compound & space group & system & functional & remark & result \\
\hline
ClNa₃O & Pm-3m & on the lattice of Na3OBr & DFT (PBE) & doubtful & hole effective mass (harmonic mean over directions) 1.788 mₑ \\
SnHfSiO6 & P2 & on the lattice of SnGeSiO6 & DFT (PBE) & doubtful & hole effective mass (harmonic mean over directions) 2.027 mₑ \\
GeHfO₈Ti₂ & Pmm2 & - & rVV10 & - & hole effective mass (harmonic mean over directions) 2.041 mₑ \\
In₄S₃Se & P3m1 & - & PBE+D3(BJ) & - & hole effective mass (harmonic mean over directions) 0.225 mₑ \\
GaAl4P4As & R3m & at 8 GPa & DFT-LDA & - & hole effective mass (harmonic mean over directions) 0.332 mₑ \\
Mg₂Se₅Zn₃ & R3m & - & LAK & - & hole effective mass (harmonic mean over directions) 0.460 mₑ \\
lanthanum gadolinium oxide & P3m1 & - & DFT (PBEsol) & - & hole effective mass (harmonic mean over directions) 1.259 mₑ; maximum site-projected spin moment 6.779 μ_B \\
F₈PdPt & C2 & +1% uniaxial strain along [100] & DFT (PBE) & doubtful & hole effective mass (harmonic mean over directions) 3.346 mₑ \\
GeN₈Si₄Zr & Pm & -1.2% biaxial strain in the (001) plane & DFT (PBE) & doubtful & hole effective mass (harmonic mean over directions) 1.406 mₑ \\
AlBN₂ & Pmm2 & at 1.5 GPa & r2SCAN meta-GGA & - & hole effective mass (harmonic mean over directions) 1.400 mₑ \\
AlGa₂P₃ & I-4m2 & - & DFT (PBEsol) & - & hole effective mass (harmonic mean over directions) 0.252 mₑ \\
AlIn₄P₅ & Cm & -0.75% uniaxial strain along [010] & PBEsol+D3(BJ) & - & hole effective mass (harmonic mean over directions) 0.190 mₑ \\